Computed values

crystalline Si(001) with a nitrided SiO2 overlayer, added F atom (bonded to 1 Si at 1.61 Å; 0.7 Å into the amorphous SiO2 from the interface) at a Si dangling bond (backed by three Si, a model of the Pb1 centre) with added F (charge 0; at the interface) in a stack / HSE06 ΔSCF (remark: atoms' shifts narrowly missed their lab check; one small model of the interface) / Si-VBM-referenced F 1s binding energy Eb with single-line calibration to experiment: 685.04 eV
fluorinated (111) face of bixbyite-structured In2O3 carrying 3.4 bridging fluorine atoms per square nanometer, F atom (in F5Mo; bonded to Mo, and to In of the surface; F-Mo 2.08 Å, F-surface In 2.12 Å) of reacted MoF6 (split into F5MoO (with O from the slab, on In) and F (on In)), θ = 0.56 nm⁻² / PBEsol ΔSCF on r2SCAN+rVV10 geometries (remark: its lab check passed, but had no case like this; other products may be lower) / F 1s binding energy (referenced to the vacuum level of the adsorbate-free surface, calibrated to one measured line): 690.29 eV
amorphous HfO2 with 6.7 F per nm², F atom (bonded to W, and to Hf of the surface; one of 3 alike) of intact adsorbed WF6, coverage 0.84 per nm² / PBEsol ΔSCF on r2SCAN+rVV10 geometries (remark: its lab check passed, but had no case like this; one small patch, and a learned potential made the glass; the surface is metastable, as it has a lower form; a bond of the surface opens) / F 1s binding energy (referenced to the vacuum level of the adsorbate-free surface, calibrated to one measured line): 690.88 eV
clean (111) surface of aluminum, F atom (bonded to Al of the surface; one of 2 alike) of reacted MoF6 (split into F4Mo (on Al) and 2 × F (on Al)), θ = 0.91 nm⁻² / RPBE ΔSCF on r2SCAN+rVV10 geometries (remark: its lab check passed, but had no case like this; other products may be lower) / binding energy of the F 1s photoemission line (zero at the Fermi level, calibrated using one measured line): 683.66 eV
Si(111)–CH3 (one Si–CH3 bond on each surface Si), F atom (in CF2; bonded to C; one of 2 alike) of reacted CF2 (turned into C2H3F2 (with CH3 from the slab, on Si)), θ = 0.87 nm⁻² / PBEsol ΔSCF on r2SCAN+rVV10 geometries (remark: other products may be lower) / F 1s binding energy (referenced to the vacuum level of the adsorbate-free surface, calibrated to one measured line): 690.52 eV
AlN(0001) with 3/4 ML of F (1 ML = one per top-layer Al atom), surface F atom (bonded to Al; 0.1 Å below the adsorbate-free surface's top heavy atom; one of 7 alike) beside intact adsorbed SiH2Cl2, θ = 1.00 nm⁻² / r2SCAN ΔSCF on r2SCAN+rVV10 geometries (remark: its lab check passed, but had no case like this; the slab has an unscreened polarization field; the slab's own field lowers the top's lines by roughly 0.55 eV against the substrate's; at best metastable, as a reacted form is lower; a bond of the surface opens) / F 1s binding energy (referenced to the vacuum level of the adsorbate-free surface, calibrated to one measured line): 690.06 eV
clean anatase TiO2(101), F atom (bonded to Ti of the surface) of reacted SiF4 (split into F3Si (on O and Ti) and F (on Ti)), θ = 0.86 nm⁻² / r2SCAN ΔSCF on r2SCAN+rVV10 geometries (remark: its lab check passed, but had no case like this; other products may be lower) / F 1s binding energy (referenced to the vacuum level of the adsorbate-free surface, calibrated to one measured line): 689.36 eV
Ru(0001) surface with a 1/4 ML p(2×2) oxygen adlayer in hcp hollow sites, F atom (bonded to S, and to Ru of the surface; one of 2 alike) of intact adsorbed SF4, θ = 0.99 nm⁻² / RPBE ΔSCF on r2SCAN+rVV10 geometries (remark: its lab check passed, but had no case like this; at best metastable, as a reacted form is lower; a bond of the surface opens) / binding energy of the F 1s photoemission line (zero at the Fermi level, calibrated using one measured line): 683.83 eV